Compound, Symmetry, Theory, Electron band mass [m_0]
La4O2TeS3, Cm, r2SCAN meta-GGA, 0.52